[DFT (LDA)] KBiSSe in R3m, no. 160 (remark: doubtful: it includes the strain energy of another functional's geometry): ΔEf = -0.84 eV/atom
[r2SCAN+D3(BJ)] K2YBiS4 in P2/m, no. 10: V/N = 26.1 A^3/atom
[DFT (LDA)] Hf3TiRh4Bi4 in P-43m, no. 215: calculated minimum direct band gap = 0.453 eV
[GFN1-xTB (tight binding)] TiSi3C4 in R3m: calculated minimum direct band gap = 0.988 eV